rhombohedral MgScSe$_{2}$ [R3m], substitutional Cl impurity at the Se site (Cl$_\text{Se}$) (site 1 of 2), 1/14 substitution / HSE06 hybrid DFT (remark: doubtful: the cells may differ in a second way, such as a distortion that only some of them made, so their differences needn't come from the stated change) / density of states within about 0.4 eV of the Fermi level 0.311 states/eV per atom
LaAu2ZnAl [F222] / r2SCAN+SOC / density of states within about 0.4 eV of the Fermi level 0.579 states/eV per atom